Computed values

DFT (PBEsol) gives (Ca, Hf) co-doped layered hexagonal Al0.67Sc0.33N with 2.08% Ca and 2.08% Hf on the cation sites, layers held flat (relaxed lattice parameters and positions (zero stress), one Al30Sc16HfCaN48 SQS, no configurational averaging) (remark: not checked against measurements) an a of 3.457 angstrom and a lattice parameter c of 4.296 angstrom. r²SCAN+rVV10 predicts that wurtzite AlN with 16.7% Ca and 16.7% Hf on the cation sublattice ((0001)-oriented film at -3% biaxial strain, single Al32Ca8Hf8N48 special quasirandom structure) (remark: not checked against measurements) has an a of 3.199 angstrom and a lattice parameter c of 5.292 angstrom. DFT (PBEsol) predicts that an anatase-based superlattice with TiO2 and GeO2 layers parallel to the (001) plane (period of 3 + 1 cation planes, relaxed to zero stress, P-4m2 symmetry, axes a ≤ b referred to the ideal anatase cell) (remark: not checked against measurements) has a lattice constant a of 3.731 angstrom, a lattice parameter b of 3.731 angstrom, a c of 9.656 angstrom and a volume per f.u. of 33.60 Å3. HSE06 hybrid DFT gives Ce-substituted Pca2₁ ZrO2, 12.5% of cation sites (relaxed lattice parameters and positions (zero stress), one Zr28Ce4O64 SQS, no configurational averaging) (remark: not checked against measurements) an a of 5.306 angstrom, a lattice constant b of 5.106 angstrom and a lattice parameter c of 5.136 angstrom. r2SCAN meta-GGA predicts that rocksalt-structured AlN with substitutional Si (6.25% of cation sites) and charge-compensating cation vacancies (2.08% of cation sites) (relaxed lattice parameters and positions (zero stress), one Al44Si3N48 SQS, no configurational averaging) (remark: not checked against measurements) has an a of 4.029 angstrom. r²SCAN+rVV10 gives polar o-phase HfO2 with Zr on 50% of cation sites, the dopants occupying neighbouring cation planes one after another, perpendicular to the Pca2_1 c axis (σ = 0, Hf16Zr16O64 supercell) an a of 5.250 angstrom, a lattice constant b of 5.040 angstrom and a lattice parameter c of 5.063 angstrom. r²SCAN+rVV10 predicts that B-doped layered hexagonal GaN (8.33% of cation sites, layers held flat) (film constrained in plane to the (0001) net of the wurtzite phase, equibiaxial strain +3%, alloy modeled by one Ga44B4N48 SQS) (remark: not checked against measurements) has an a of 3.219 angstrom and a lattice parameter c of 4.907 angstrom. r2SCAN meta-GGA gives Ce-substituted Pca2₁ HfO2, 6.25% of cation sites ((001)-oriented film at +3% biaxial strain, single Hf30Ce2O64 special quasirandom structure) (remark: not checked against measurements) an a of 5.426 angstrom, a lattice constant b of 5.210 angstrom and a lattice parameter c of 5.016 angstrom.